Simulation summary

Stillinger-Weber (force field) run on Zn3CdS4 (Pm) finished: mixing enthalpy with respect to R3m CdS and R3m ZnS = 14.29 meV per atom